Computed values

formula; functional; remark; result
a-S-Ge (17 at.% Ge, balance S); r²SCAN+rVV10; a learned potential made the glass; "harmonic heat capacity (500 K) 0.608 J/(g K); harmonic heat capacity (600 K) 0.617 J/(g K)"
a-La-Zr-Y-Ta-O (cation ratio La:Zr:Y:Ta = 31:31:20:18); r²SCAN+rVV10; a learned potential made the glass; "harmonic heat capacity (100 K) 0.165 J/(g K); harmonic heat capacity (150 K) 0.242 J/(g K); harmonic heat capacity (200 K) 0.300 J/(g K); harmonic heat capacity (250 K) 0.341 J/(g K); harmonic heat capacity (300 K) 0.370 J/(g K); harmonic heat capacity (400 K) 0.406 J/(g K)"
a-Si-P-O (cation ratio Si:P = 78:22); r²SCAN+rVV10; a learned potential made the glass; "harmonic heat capacity (100 K) 0.265 J/(g K); harmonic heat capacity (150 K) 0.412 J/(g K); harmonic heat capacity (200 K) 0.537 J/(g K); harmonic heat capacity (250 K) 0.642 J/(g K); harmonic heat capacity (300 K) 0.731 J/(g K); harmonic heat capacity (400 K) 0.868 J/(g K)"
Fe-W-Hf-P metallic glass (12 at.% W, 11 at.% Hf and 9 at.% P, balance Fe); r2SCAN meta-GGA; a learned potential made the glass; "harmonic heat capacity (100 K) 0.175 J/(g K); harmonic heat capacity (150 K) 0.228 J/(g K); harmonic heat capacity (200 K) 0.254 J/(g K); harmonic heat capacity (250 K) 0.269 J/(g K); harmonic heat capacity (300 K) 0.277 J/(g K); harmonic heat capacity (400 K) 0.287 J/(g K)"
a-La14.1Si13.3Al11.7O51.7N9.1; r²SCAN+rVV10; a learned potential made the glass; "harmonic heat capacity (500 K) 0.585 J/(g K); harmonic heat capacity (600 K) 0.613 J/(g K)"
a-Si24.1Al5.9Zr5.1B4.4O33.2N27.2; r²SCAN+rVV10; a learned potential made the glass; "harmonic heat capacity (100 K) 0.200 J/(g K); harmonic heat capacity (150 K) 0.339 J/(g K); harmonic heat capacity (200 K) 0.462 J/(g K); harmonic heat capacity (250 K) 0.566 J/(g K); harmonic heat capacity (300 K) 0.653 J/(g K); harmonic heat capacity (400 K) 0.783 J/(g K)"
Fe-P-C metallic glass (13 at.% P and 7 at.% C, balance Fe); r2SCAN meta-GGA; a learned potential made the glass; "harmonic heat capacity (100 K) 0.248 J/(g K); harmonic heat capacity (150 K) 0.343 J/(g K); harmonic heat capacity (200 K) 0.397 J/(g K); harmonic heat capacity (250 K) 0.428 J/(g K); harmonic heat capacity (300 K) 0.448 J/(g K); harmonic heat capacity (400 K) 0.470 J/(g K)"
Fe-W-Ta metallic glass (13 at.% W and 8 at.% Ta, balance Fe); r2SCAN meta-GGA; a learned potential made the glass; "harmonic heat capacity (500 K) 0.294 J/(g K); harmonic heat capacity (600 K) 0.297 J/(g K)"
amorphous Mo54B40W6; r2SCAN meta-GGA; a learned potential made the glass; "harmonic heat capacity (500 K) 0.337 J/(g K); harmonic heat capacity (600 K) 0.347 J/(g K)"
a-Si-K-Mg-O (cation ratio Si:K:Mg = 77:14:9); r²SCAN+rVV10; "a learned potential made the glass; the cells have voids"; "harmonic heat capacity (500 K) 0.954 J/(g K); harmonic heat capacity (600 K) 1.01 J/(g K)"
a-Hf25.9Al14.6O31.6N28; r²SCAN+rVV10; a learned potential made the glass; "harmonic heat capacity (500 K) 0.368 J/(g K); harmonic heat capacity (600 K) 0.382 J/(g K)"
a-Nb-Ti-Ta-Te-O (cation ratio Nb:Ti:Ta:Te = 19:12:6:63); r²SCAN+rVV10; a learned potential made the glass; "harmonic heat capacity (500 K) 0.468 J/(g K); harmonic heat capacity (600 K) 0.483 J/(g K)"
amorphous Si46Ge29Al13B12 oxide; r²SCAN+rVV10; a learned potential made the glass; "harmonic heat capacity (100 K) 0.254 J/(g K); harmonic heat capacity (150 K) 0.382 J/(g K); harmonic heat capacity (200 K) 0.488 J/(g K); harmonic heat capacity (250 K) 0.576 J/(g K); harmonic heat capacity (300 K) 0.649 J/(g K); harmonic heat capacity (400 K) 0.759 J/(g K)"
a-As-Te-Ge-Se (28 at.% Te, 18 at.% Ge and 15 at.% Se, balance As); r²SCAN+rVV10; a learned potential made the glass; "harmonic heat capacity (100 K) 0.198 J/(g K); harmonic heat capacity (150 K) 0.234 J/(g K); harmonic heat capacity (200 K) 0.251 J/(g K); harmonic heat capacity (250 K) 0.260 J/(g K); harmonic heat capacity (300 K) 0.265 J/(g K); harmonic heat capacity (400 K) 0.270 J/(g K)"
a-Si-K-O (cation ratio Si:K = 70:30); r²SCAN+rVV10; "a learned potential made the glass; the cells have voids"; "harmonic heat capacity (500 K) 0.920 J/(g K); harmonic heat capacity (600 K) 0.971 J/(g K)"
amorphous W63Mo37; r2SCAN meta-GGA; "a learned potential made the glass; some cells are partly ordered"; "harmonic heat capacity (500 K) 0.162 J/(g K); harmonic heat capacity (600 K) 0.163 J/(g K)"
a-Hf-Nb-Bi-O (cation ratio Hf:Nb:Bi = 69:25:6); r²SCAN+rVV10; a learned potential made the glass; "harmonic heat capacity (500 K) 0.357 J/(g K); harmonic heat capacity (600 K) 0.369 J/(g K)"
a-Hf-La-O (cation ratio Hf:La = 88:12); r²SCAN+rVV10; a learned potential made the glass; "harmonic heat capacity (500 K) 0.322 J/(g K); harmonic heat capacity (600 K) 0.332 J/(g K)"
a-HZO (Hf:Zr = 63:37); r²SCAN+rVV10; a learned potential made the glass; "harmonic heat capacity (100 K) 0.130 J/(g K); harmonic heat capacity (150 K) 0.197 J/(g K); harmonic heat capacity (200 K) 0.250 J/(g K); harmonic heat capacity (250 K) 0.290 J/(g K); harmonic heat capacity (300 K) 0.319 J/(g K); harmonic heat capacity (400 K) 0.355 J/(g K)"
a-Ta-Y-Zr-O (cation ratio Ta:Y:Zr = 80:14:6); r²SCAN+rVV10; a learned potential made the glass; "harmonic heat capacity (100 K) 0.134 J/(g K); harmonic heat capacity (150 K) 0.196 J/(g K); harmonic heat capacity (200 K) 0.244 J/(g K); harmonic heat capacity (250 K) 0.281 J/(g K); harmonic heat capacity (300 K) 0.308 J/(g K); harmonic heat capacity (400 K) 0.345 J/(g K)"
a-La-Ti-O (cation ratio La:Ti = 88:12); r²SCAN+rVV10; a learned potential made the glass; "harmonic heat capacity (100 K) 0.182 J/(g K); harmonic heat capacity (150 K) 0.253 J/(g K); harmonic heat capacity (200 K) 0.301 J/(g K); harmonic heat capacity (250 K) 0.331 J/(g K); harmonic heat capacity (300 K) 0.352 J/(g K); harmonic heat capacity (400 K) 0.377 J/(g K)"
amorphous As22Se61Te17; r²SCAN+rVV10; a learned potential made the glass; "harmonic heat capacity (500 K) 0.284 J/(g K); harmonic heat capacity (600 K) 0.286 J/(g K)"
amorphous Hf67Si18Bi15 oxide; r²SCAN+rVV10; a learned potential made the glass; "harmonic heat capacity (500 K) 0.343 J/(g K); harmonic heat capacity (600 K) 0.355 J/(g K)"
a-Sn-Zn-Ga-O (cation ratio Sn:Zn:Ga = 39:39:22); r²SCAN+rVV10; a learned potential made the glass; "harmonic heat capacity (500 K) 0.504 J/(g K); harmonic heat capacity (600 K) 0.520 J/(g K)"